Simulation summary

According to HSE06, substitutional F at the O site in low-density amorphous InGaZnO4 (ρ = 5.24 g/cm³) (O site originally coordinated by two Ga at 1.81 and 1.85 Å and one Zn at 2.01 Å) (remark: a learned potential made the glass; not checked against measurements; one site in one model; may include the glass's own relaxation; the ion has left its site, so it's more like an interstitial near a neutral vacancy) has a trap depth Ec − Et (1+/1−) of -0.56 eV.